Computed values

[r²SCAN] In2SnSe3 (P2_1/m, No. 11), Cd_In defect (7-fold site), Cd doping level: 25%: mean dopant–neighbour distance over the 7 closest atoms = 3.103 angstrom, volumetric strain based on volume per atom = -5.477 %
[HSE06] Bi2Se3O10 (C2/c, No. 15), As_Bi defect, 1/4 substitution (remark: doubtful: the result may have an error that comes from the set-up or the analysis): mean dopant–neighbour distance over the 7 closest atoms = 2.482 angstrom
[HSE06] Bi6TeO12 (R-3, No. 148), Ge_Bi defect, Ge doping level: 8.33% (remark: doubtful: the cells may differ in a second way, such as a distortion that only some of them made, so their differences needn't come from the stated change): mean dopant–neighbour distance over the 7 closest atoms = 2.454 angstrom